According to r2SCAN, Ca1 Ge1 Zn11 (space group C2/m) has a product of resistivity and electron mean free path along the least favourable axis of 18.7 ×10⁻¹⁶ Ω m².
At the r2SCAN level, B2 Ge1 Ir5 Sc2 (space group P4/mbm) shows a Bader volume averaged over Sc sites of 9.3 Å³, a Bader volume averaged over Ir sites of 17.9 Å³, a Bader volume averaged over Ge sites of 12.3 Å³ and a Bader volume averaged over B sites of 6.8 Å³.
At the r2SCAN level, La2 Ni4 P3 (space group I-4m2) shows a formation energy from the elements of -1.01 eV atom⁻¹.
According to r2SCAN, Al1 Mn1 S4 Zn1 (space group Imma) has a formation energy from the elements of -1.05 eV atom⁻¹.
According to r2SCAN, Y6CuAg5 (space group Immm) has a plasma frequency of 4.63 eV, a Fermi velocity vF (rms) of 5.86 ×10⁵ m/s, an interconnect figure of merit ρλ of 13.9 ×10⁻¹⁶ Ω m², a minimum plasma frequency of 4.59 eV, a ħω_p (max) of 4.66 eV and a resistivity × MFP along the best axis of 13.7 ×10⁻¹⁶ Ω m².
At the r2SCAN level, Ac3Pt4Si2 (space group C2/m) shows an absorptive part of the interband relative permittivity at 3 eV of 7.7 and an absorptive part of the interband relative permittivity at 5 eV of 7.0.
At the r2SCAN level, Gd1 Ge1 Pd1 (space group Pmmn) shows a germanium 4s occupation number per atom of 1.4, a barycentre of the filled part of the Ge 4s band referenced to the Fermi energy of -8.84 eV, a germanium 4p occupation number per atom of 3.0 and a barycentre of the filled part of the Ge 4p band referenced to the Fermi energy of -2.82 eV.
At the r2SCAN level, Ga1 Se2 Ta1 (space group P-6m2) shows an average QTAIM charge of Ga of 0.27 e, an average QTAIM charge of Ta of 1.52 e and an average QTAIM charge of Se of -0.90 e.
At the r2SCAN level, Mg1 Th1 Zn1 (space group P-62m) shows a shortest Mg–Zn distance of 2.86 Å and a shortest Th–Zn distance of 3.12 Å.
At the r2SCAN level, H6 Rh1 Th1 (space group R-3m) shows a Th 6d projected DOS at the Fermi level (states/eV per Th atom) of 0.50, a Th 5f projected DOS at the Fermi level (states/eV per Th atom) of 0.50, a Rh 4d projected DOS at the Fermi level (states/eV per Rh atom) of 0.63 and a H 1s projected DOS at the Fermi level (states/eV per H atom) of 0.045.
At the r2SCAN+U level, Fe1 O14 P4 Sb1 (space group Pna21) shows an energy above the ground-state hull of 6 meV/atom, a crystal density of 3.52 g/cm^3 and an E_form (SOC) of -2.212 eV atom⁻¹.
According to r2SCAN+rVV10, Cs2 P2 Pt1 (space group Cmcm) has an average electron effective mass of 0.75 m₀.